r2SCAN predicts that rock-salt ScS has an imaginary part of the interband dielectric function at 3 eV of 0.49 and an imaginary part of the interband dielectric function at 5 eV of 4.5.
r2SCAN gives La2FeSi3 (#69) a D(E_F) of 0.30 per eV per atom.
r2SCAN predicts that Y7Hf (#225) has a D(E_F) of 1.22 per eV per atom.
r2SCAN predicts that Sc4Ni2InSi4 (#12) has an elastic constant C46 of 10.0 GPa.